VPdSb (space group F-43m), at 2.5 GPa / HSE06 / calculated band gap: 0.00 eV
CaCo2GaSi (space group I4mm, no. 107) / r²SCAN+rVV10 / energy of formation: -0.39 eV per atom
AuRhZr (space group I4mm, no. 107) / PBEsol / lowest optical phonon at the zone centre (negative if imaginary): 117.3 cm⁻¹
CaCu2P (space group I-4m2, no. 119) / HSE06 / volume: 18.6 Å³ per atom